Computed values

crystal; space group; method; result
Al3Fe2Th; Cmmm, no. 65; DFT-r2SCAN; "site magnetic moment (max.) 2.43 Bohr magnetons; volume magnetization μ0M 0.00 T; magnitude of the spin polarization at the Fermi level 0.00 %; ferromagnetic stabilization energy relative to the lowest competing magnetic order -20 meV per magnetic atom"
MgSmBa2N3; C2/m, no. 12; DFT-r2SCAN; volume per atom 18.7 Å3/atom
Ru2CuOI6; C2/m, no. 12; r2SCAN+rVV10; "mass density 6.09 g/cc; E_hull (compound itself excluded from the hull) 46 meV per atom; atomisation energy per atom 3.19 eV atom⁻¹; DOS(EF) 0.53 per eV per atom"
CoTa2S6; Pm; r2SCAN+rVV10; "mass density 6.00 g/cc; E_hull (compound itself excluded from the hull) 48 meV per atom; atomisation energy per atom 5.39 eV atom⁻¹; DOS(EF) 0.29 per eV per atom"